Calculated properties

compound	case	theory	remark	result
amorphous-phase GeSe	reaction Ge-Ge + H2 → Ge-H + H-Ge of one molecule with one Ge-Ge bond, at one 2.52 Å bond picked as typical, with the attacked Ge bonded to 4 Ge, and the leaving Ge to 2 Se and 2 Ge at angles of 85°, 114° and 120° to the bond	r2SCAN+rVV10	a learned potential made the glass; other bonds change too; the highest of 3 saddles	ΔZPE‡ relative to the separated gas molecule and glass host 0.08 eV
θ-TaN(0001) capped by a complete NH layer in place of the next N plane	reaction N-Ta(NMe2)4* + H → N-Ta(NMe2)3(NMeCH2)* + H2 (hydrogen abstraction by a radical; following N-H* + Ta(NMe2)5 → N-Ta(NMe2)4* + HNMe2; the grafted Ta is bonded to one N of the surface), 0.89 nm² surface cell	r2SCAN+rVV10	its electronic state is in doubt	ZPE contribution to the saddle-point energy relative to the separated reactants -0.04 eV; change in the pre-reaction adsorption energy on including ZPE 0.02 eV; ΔZPE of reaction (separated reactants → separated products) -0.07 eV